Computed values

Q: What does HSE give for Fe_Pt in YPt₂Cu in P4/mmm, #123 (1 out of 16) (remark: doubtful: the cell isn't fully relaxed)?
A: The substitution energy is 2.52 eV.

Q: What does LDA give for S_Te (site 1 of 4) in Cd₆HgSe₃Te₄ in Imm2, #44 (1 out of 8) (remark: doubtful: it includes the strain energy of another functional's geometry)?
A: The substitution energy is -0.81 eV.

Q: What does vdW-DF3-opt1 give for Ta substituting for Ti (site 2 of 2) in Ti4InC2P in P-6m2 (1 in 16) (remark: doubtful: it includes the strain energy of another functional's geometry)?
A: The substitution energy is 0.27 eV.

Task: estimate the GGA-PBEsol result for Mg_Al (site 3 of 3) in InGa₄Al₃N₈ in Cm, #8 (1 out of 9).
Answer: substitution energy 2.98 eV

Q: What does GGA-PBEsol give for Sn_As in lautite (CuAsS) (1 out of 16)?
A: The substitution energy is -0.18 eV.

Q: What does r2SCAN+rVV10 give for Ta substituting for W in WAl3 in Pmm2 (1 in 8) (remark: doubtful: it includes the strain energy of another functional's geometry)?
A: The substitution energy is -0.39 eV.

Q: What does GGA-PBEsol give for Cu substituting for Zn in ZnInGeAs3 in Cm (1 in 6)?
A: The substitution energy is 0.73 eV.

Q: What does GGA-PBEsol give for Na substituting for Sr in LiSr3IrO6 in R-3c (1 in 12)?
A: The substitution energy is 3.22 eV.

Q: What does SCAN+rVV10 give for S substituting for Sb (site 4 of 4) in HgGa4Sb4Se in Cm (1 in 12) (remark: doubtful: it includes the strain energy of another functional's geometry)?
A: The substitution energy is 0.14 eV.

Q: What does LDA give for Hf_Ca in Ca₂In₈Sn in Cmmm, #65 (1 out of 6) (remark: doubtful: it includes the strain energy of another functional's geometry)?
A: The substitution energy is 1.27 eV.

Q: What does r²SCAN give for I substituting for Te (next to 1 Cd, 1 Hg and 2 Mg) in Mg2CdHgTe4 in Amm2 (1 in 16)?
A: The substitution energy is 0.57 eV.

Task: estimate the SevenNet-0 (machine-learned potential) result for Ga_In in delafossite copper indium oxide in R-3m, #166 (1 out of 7).
Answer: substitution energy -0.55 eV

Task: estimate the GGA-PBEsol result for Zn_Ga (site 1 of 2) in MnRu₄FeGa₂ in P4/mmm, #123 (1 out of 8).
Answer: substitution energy 0.94 eV

Task: estimate the LDA result for In_Bi (6-fold site) in laitakarite (Bi₄Se₃) (1 out of 16).
Answer: substitution energy -0.23 eV

Task: estimate the PET-MAD-S 1.6 (machine-learned potential) result for Y_Ag in L1₂-ordered Pt₃Ag (1 out of 8).
Answer: substitution energy -4.09 eV

Task: estimate the WC result for As_Se (site 4 of 5) in CdHg₃ZnSe₅ in Imm2, #44 (1 out of 15) (remark: doubtful: it includes the strain energy of another functional's geometry).
Answer: substitution energy 1.71 eV

Q: What does r²SCAN give for Ce_Th in CaLa₂ThN₄ in I4/mmm, #139 (1 out of 4)?
A: The substitution energy is 0.59 eV.

Task: estimate the LDA result for Zr substituting for In in thortveitite-type In2Ge2O7 in C2/m (1 in 6) (remark: doubtful: it includes the strain energy of another functional's geometry).
Answer: substitution energy -4.84 eV

Task: estimate the MACE-MPA-0+D3(BJ) (machine-learned potential) result for Hg_Al in In₃AlPAs₃ in Pmm2, #25 (1 out of 4).
Answer: substitution energy 1.27 eV

Task: estimate the r2SCAN+SOC result for Cu_Ag in Au₃Ag in Cmmm, #65 (1 out of 8) (remark: doubtful: it includes the strain energy of another functional's geometry).
Answer: substitution energy 0.23 eV

Q: What does optB88-vdW give for Zn substituting for Pd (next to 2 Cu, 3 In and 7 Pd) in Pd4CuIn in C2/m (1 in 24) (remark: doubtful: it includes the strain energy of another functional's geometry)?
A: The substitution energy is -0.47 eV.

Q: What does mBEEF give for In_Mn in Y₂MnSe₄ in I4₁/amd, #141 (1 out of 4) (remark: doubtful: it includes the strain energy of another functional's geometry)?
A: The substitution energy is 1.01 eV.

Task: estimate the GGA-PBEsol result for P_N (site 2 of 3) in Nb₆CN₅ in P-6m2, #187 (1 out of 20).
Answer: substitution energy 2.83 eV

Q: What does LDA give for S_Se (site 1 of 4) in KSb₂Se₄ in P-1, #2 (1 out of 16) (remark: doubtful: it includes the strain energy of another functional's geometry)?
A: The substitution energy is -0.21 eV.